crystal	symmetry	case	method	result
(010) PRuSe surface	P21/c	top layer PSe, then Ru	r2SCAN meta-GGA	outer atoms move out from slab middle (Se) 0.07 Å; outer atoms move out from slab middle (P) -0.14 Å
Cu6Zn3As4S12	R3	(10-11) surface, ending in Zn (out of ZnS) over S (out of AsS) and Cu, from the bulk band edges	HSE06 hybrid DFT	ionization energy 5.49 eV